Within PBEsol ΔSCF on r2SCAN+rVV10 geometries, a surface Ti atom (bonded to 5 N, and to Cl of the adsorbate; 0.1 Å below the adsorbate-free surface's top heavy atom; one of 3 alike) beside the adsorbed product of the step ZrCl4 → ZrCl3* + Cl* on pristine TiN (100) facet (θ = 0.86 nm⁻²) (remark: its lab check passed, but had no case like this; the product may have lower forms) is found to have a Ti 2p3/2 relative binding energy (substrate line set to zero) of 0.05 eV.